PBEsol predicts that tetragonal Pt9FeW2 (P4/mmm) (remark: without LO-TO splitting) has a maximum zone-center phonon frequency (no LO-TO splitting) of 189 cm⁻¹.